Computed values

| Crystal | Symmetry | System | Method | Remark | Result | measured |
|---|---|---|---|---|---|---|
| Ti5InGa2 | I4/mcm | neutral In-on-Ti antisite (11-fold site), 32-atom cell | DFT (LDA) | - | density of states within about 0.4 eV of the Fermi level 1.180 states/eV per atom | - |
| orthorhombic Cu2GeSe3 | - | Se-site Cl (next to 3 Cu and 1 Ge), 1 out of 15 | optB88-vdW | - | density of states within about 0.4 eV of the Fermi level 0.297 states/eV per atom | - |
| Ni1 Rh3 V4 | Amm2, orthorhombic | - | DFT-r2SCAN | - | density of states within about 0.4 eV of the Fermi level 0.924 states/eV per atom; energy of mixing from VRh and VNi in the Cmmm structure 16.70 meV/atom | - |
| Ba2 Cu2 Nb1 Nd1 O8 | P4/mmm, tetragonal | - | SOGGA | - | density of states within about 0.4 eV of the Fermi level 0.494 states/eV per atom; spin polarisation near the Fermi level 74.13 %; largest spin moment on one atom 2.628 μB | Ba2 Cu2 Nb1 Nd1 O8 (phase not stated): ordered moment = 0.74 μB (powder, for Nd, along c, saturation moment, neutron diffraction) |
| A15-type V3Ge | - | vanadium-site W, 1 out of 24 | DFT-r2SCAN | - | density of states within about 0.4 eV of the Fermi level 1.145 states/eV per atom | - |
| LaSc5Rh4 | P4/mmm | - | DFT-r2SCAN | - | density of states within about 0.4 eV of the Fermi level 0.600 states/eV per atom | - |
| In3GaP2Sb2 | R3m | - | DFT-HSE06 | - | density of states within about 0.4 eV of the Fermi level 0.023 states/eV per atom | - |
| ordered CaIrGe0.5Si0.5 | P4mm, tetragonal | neutral Ca vacancy (14-fold site), 24 atoms per supercell | DFT-PBEsol | - | density of states within about 0.4 eV of the Fermi level 0.462 states/eV per atom | - |
| Al9 Mg1 Sc2 | P4/mmm, tetragonal | Sc-site Hf, 1 out of 8 | HISS | - | density of states within about 0.4 eV of the Fermi level 0.310 states/eV per atom | - |
| Pd1 Pt1 Sn4 | P4/mmm, tetragonal | neutral antisite Sn on the Pt sublattice, 24 atoms per supercell | rev-vdW-DF2 | - | density of states within about 0.4 eV of the Fermi level 0.425 states/eV per atom | - |
| C5 Ti2 W1 Zr2 | R-3m, rhombohedral | C-site Si (next to 6 Ti), 1 out of 20 | r2SCAN+SOC | - | density of states within about 0.4 eV of the Fermi level 0.243 states/eV per atom | - |
| Pd5 Pt2 | C2/m, monoclinic | neutral Pd vacancy (next to 6 Pd and 6 Pt), 28 atoms per supercell | N12 | - | density of states within about 0.4 eV of the Fermi level 1.661 states/eV per atom | - |
| V8 W1 | I4/mmm, tetragonal | vanadium-site Mn (14-fold site), 1 out of 24 | r2SCAN+rVV10 | - | density of states within about 0.4 eV of the Fermi level 1.308 states/eV per atom | - |
| Ag7 Cu2 | C2/m, monoclinic | - | optB86b-vdW | - | density of states within about 0.4 eV of the Fermi level 0.270 states/eV per atom | - |
| Ca5Ir3O12 | P-62m | Hf substituting for Ir, 1 in 6 | SCAN | - | density of states within about 0.4 eV of the Fermi level 0.524 states/eV per atom | - |
| C1 Mo2 | P-31m, trigonal | Mo-site Au, with 5.56% gold | r2SCAN+SOC | - | density of states within about 0.4 eV of the Fermi level 0.572 states/eV per atom | - |
| Au2Cu3InSn6 | Cm | - | DFT-PBEsol | - | density of states within about 0.4 eV of the Fermi level 0.352 states/eV per atom | - |
| Ag2 Ca1 In2 | Fmmm, orthorhombic | In-site Mg (5-fold site), 1 out of 12 | DFT-PBEsol | - | density of states within about 0.4 eV of the Fermi level 0.452 states/eV per atom | - |
| Ca2 Cu1 Pd2 | C2/m, monoclinic | - | r2SCAN+rVV10 | - | density of states within about 0.4 eV of the Fermi level 0.336 states/eV per atom | - |
| Ti2AlC MAX phase | - | Al-site Mn, with 25% manganese | N12 | - | density of states within about 0.4 eV of the Fermi level 0.539 states/eV per atom; spin polarisation near the Fermi level -4.57 %; net spin moment of the cell 2.428 μB; largest spin moment on one atom 2.757 μB | - |
| Zr5Ge4 | P63/mcm | Sc substituting for Zr (8-fold site), 1 in 20 | HISS | - | density of states within about 0.4 eV of the Fermi level 0.411 states/eV per atom | - |
| Mg2 Pt1 Si1 Sr1 | I4mm, tetragonal | Pt-site Ag, 1 out of 5 | DFT (LDA) | - | density of states within about 0.4 eV of the Fermi level 0.426 states/eV per atom | - |
| Ag1 Ga2 Pd2 Sc1 | P-3m1, trigonal | neutral antisite Pd on the Ag sublattice, 36 atoms per supercell | DFT-r2SCAN | - | density of states within about 0.4 eV of the Fermi level 0.416 states/eV per atom | - |
| Ag2 Ba2 Ni1 O2 Se2 | I4/mmm, tetragonal | Se-site Sb, 1 out of 8 | optPBE-vdW | - | density of states within about 0.4 eV of the Fermi level 0.567 states/eV per atom; spin polarisation near the Fermi level -39.90 %; net spin moment of the cell 4.895 μB; largest spin moment on one atom 1.182 μB | - |
| Ge4 Ti3 Zr2 | P21/c, monoclinic | - | DFT (LDA) | - | density of states within about 0.4 eV of the Fermi level 0.634 states/eV per atom | - |
| In6 Pt1 | P4/mmm, tetragonal | Pt-site Pd, 1 out of 4 | DFT-HSE06 | - | density of states within about 0.4 eV of the Fermi level 0.422 states/eV per atom | - |
| Ni2 V1 Zn1 | P4/mmm, tetragonal | - | DFT (LDA) | - | density of states within about 0.4 eV of the Fermi level 0.718 states/eV per atom | - |
| Pt2 Rh1 Sc1 | P4/mmm, tetragonal | Sc-site Mg, 1 out of 8 | r2SCAN+SOC | - | density of states within about 0.4 eV of the Fermi level 0.759 states/eV per atom | - |
| ordered Sr0.5Ca0.5Bi3 | P4/mmm, tetragonal | - | EV93 | doubtful | density of states within about 0.4 eV of the Fermi level 0.540 states/eV per atom | - |
| Ag1 Au1 In4 | P4/mmm, tetragonal | Ag-site Li, 1 out of 4 | HSE12 | - | density of states within about 0.4 eV of the Fermi level 0.283 states/eV per atom | - |
| Pd7 W1 | I4/mmm, tetragonal | - | rev-vdW-DF2 | - | density of states within about 0.4 eV of the Fermi level 0.870 states/eV per atom | - |
| Ir1 Ni1 Y2 | P4/mmm, tetragonal | Ni-site Fe, 1 out of 8 | DFT-PBEsol | - | density of states within about 0.4 eV of the Fermi level 0.595 states/eV per atom; spin polarisation near the Fermi level -11.55 %; largest spin moment on one atom 1.395 μB | - |